Calculated properties

With PET-OMat-S (machine-learned potential), we obtain for CoPTe in No. 31 a lowest optical phonon at the zone centre (negative if imaginary) of 119.1 cm⁻¹.
Calculations on NbNi2Al in P63/mmc with PET-OMat-S (machine-learned potential) yield a lowest optical phonon at the zone centre (negative if imaginary) of 112.2 cm⁻¹.
Calculations on Mn4Fe2PtNi3 in No. 99 with DFT-r2SCAN (remark: doubtful: it relaxed to a cell whose proportions differ from the given one's by over 8%) yield a lowest optical phonon at the zone centre (negative if imaginary) of 70.74 cm⁻¹.
Calculations on Y5CS5 in No. 12 with DFT-PBEsol yield a lowest optical phonon at the zone centre (negative if imaginary) of 100.2 cm⁻¹.
Calculations on In2AlN2P in Imm2 with PET-OMAD-S (machine-learned potential) yield a lowest optical phonon at the zone centre (negative if imaginary) of -320.3 cm⁻¹.
Calculations on In5Al in Cmmm with DFT-PBEsol yield a lowest optical phonon at the zone centre (negative if imaginary) of 26.26 cm⁻¹.
With MACE-MPA-0 (machine-learned potential), we obtain for CoPtNi2 in I-4m2 a lowest optical phonon at the zone centre (negative if imaginary) of 149.0 cm⁻¹.
With DFT-r2SCAN, we obtain for Ru2RhCo3 in No. 156 a lowest optical phonon at the zone centre (negative if imaginary) of 71.66 cm⁻¹.
Calculations on NaLi2CrO4 in I-42m with PET-OMat-S (machine-learned potential) yield a lowest optical phonon at the zone centre (negative if imaginary) of 137.6 cm⁻¹.
With DFT-PBEsol, we obtain for IrRh4 in No. 166 a lowest optical phonon at the zone centre (negative if imaginary) of 81.21 cm⁻¹.
Calculations on AuSn2Sb in No. 160 with DFT-PBEsol yield a lowest optical phonon at the zone centre (negative if imaginary) of 69.90 cm⁻¹.
Calculations on NiSnBi in No. 166 with SevenNet-l3i5 (machine-learned potential) yield a lowest optical phonon at the zone centre (negative if imaginary) of 30.60 cm⁻¹.